## monoclinic As2Se3 (C2/m, no. 12), Ir incorporated on the As sublattice, 4i lattice site, nearest-neighbour shell of 6 Se atoms, mean separation 2.68 Å
hybrid DFT (HSE06) results
remark: this charge state isn't settled
shortest Ir–Se bond length, q = +2: 2.44 angstrom
off-center distance of the Ir dopant, charge state +2: 0.21 angstrom
shortest Ir–Se bond length, q = 0: 2.46 angstrom
off-center distance of the Ir dopant, charge state 0: 0.19 angstrom
shortest Ir–Se bond length, q = -2: 2.46 angstrom
off-center distance of the Ir dopant, charge state -2: 0.26 angstrom